Calculated properties

Calculations on an O atom (bonded to 1 In and 2 Ga at 1.81 to 2.64 Å) in low-density a-InGaZnO₄ (ρ = 5.24 g/cm³) (quenched sample no. 4, free of defects) with r²SCAN (remark: such values missed their lab check; a learned potential made the glass) yield a C_Q(¹⁷O) of 4.33 MHz and an EFG asymmetry parameter η of 0.64. Calculations on Cl at the symmetric [11̄00] tilt grain boundary with (112̄1) boundary plane in hcp Ru (most stable site, solute coverage of 1 atom per 0.84 nm²) with r²SCAN yield a nearest Ru neighbour distance from the Cl solute of 2.32 Å, a Q_Bader(Cl solute) of -0.51 e and a Cl solute Voronoi volume of 14.0 Å³. Calculations on the reaction O-H* + (O)2WF4* → (O)3WF3* + HF (later ligand exchange; following O-H* + WF6 → O-WF5* + HF and then O-H* + O-WF5* → (O)2WF4* + HF; the grafted W is bonded to two O of the surface) on a-SiO₂ surface, OH coverage 4.1 nm⁻² (periodic surface cell, 1.45 nm²) with HSE06-D3(BJ)//r2SCAN+rVV10 (remark: not checked against measurements; includes a rearrangement after desorption; may be largely strain; one patch of a glass that a learned potential made) yield an energy cost of desorbing the gaseous product from the surface of -0.96 eV. Calculations on a slab model of the orthorhombic Pca21 HfO₂ (011) surface (free-standing, 12 cation layers) (c-axis polarization, per 37 Å² cell: 1 extra OH⁻ on the positive side, 1 extra H⁺ on the negative side) with r2SCAN+rVV10 (remark: not checked against measurements) yield a polar displacement at the film centre normalised to bulk, projected on the bulk polarisation direction of 104 %, an abs. IP polar displacement, cations vs. anions, film center of 0.205 Å and a u_cation − u_anion at the slab center, projected on the normal pointing to the positive face of 0.219 Å. With DD-PBE0 on HSE06 geometries, we obtain for the Cᵢ–Sn_{Si} complex in Si-I (charge +1, spin 1/2, about Cs symmetry, nucleus: C with 3 Si at 1.78 to 1.83 Å, part of the defect and with the most spin) (remark: sensitive to the k-mesh) a site spin magnetisation (Voronoi-cell integration) of 0.451 electrons. Calculations on the band of the rock of CH3 bonded to N (mixed with the antisymmetric deformation of CH3 bonded to N; the highest in wavenumber of 3 such; one mode per cell) at the reacting site after the step SiMe3(NMe2) → SiMe3* + NMe2* on bare α-Al2O3(0001) (1.4 nm² cell) with r2SCAN+rVV10 (remark: not checked against measurements; the product may have lower forms) yield an absolute IR intensity A per cell (E-field perpendicular to the surface) of 21 km/mol.